Calculated properties

compound	case	theory	remark	result
clean GaAs(001)-c(4×4)β	reaction Al(CH3)3(g) → Al(CH3)2* + CH3* (dissociative adsorption) at the two atoms of one dimer (bare As and bare As), the dimer is the middle one of its block, 1.28 nm² cell	r2SCAN+rVV10	-	new Al-As bond length in the product 2.51 angstrom; new C-As bond length in the product 1.96 angstrom
gas-phase ion-pair formation e⁻ + AlCl2(NHtBu) → AlCl(NHtBu)⁺ (rearranged) + Cl⁻ + e⁻	-	B2GP-PLYP-D3(BJ)//ωB97X-D3(BJ)	not checked against measurements	0 K thermochemical limit for the reaction 8.08 eV
Cu monomer at an A step (square microfacet) on Rh(111)	-	transition-state theory on r2SCAN+rVV10 with PBEsol's prefactor	this method missed its lab check on barriers; the slab's magnetism may be an artefact	periphery-diffusion hopping rate per path along the foot of the step at 25 °C 18000 s⁻¹; periphery-diffusion hopping rate per path along the foot of the step at 100 °C 890000 s⁻¹; periphery-diffusion hopping rate per path along the foot of the step at 250 °C 7.7e+07 s⁻¹; periphery-diffusion hopping rate per path along the foot of the step at 400 °C 9.2e+08 s⁻¹
the gas-phase dissociation TiCl(NMe2)⁻ → Ti(NMe2) + Cl⁻	-	ωB97M-V//ωB97X-D3(BJ)	not checked against measurements; a ground state's spin is unsure	fragmentation energy at 0 K 2.34 eV